Calculated properties

## elemental silicon (Si), interstitial scandium atom, charge +1, spin 1, about C3v symmetry, nucleus: Si with 4 Si at 2.35 to 2.36 Å, 4.53 Å from the atom with the most spin, mean of 6 alike
PBEsol on HSE06 geometries results
remark: the ground state is unsure
Voronoi atomic spin population ρ: 0.012 electrons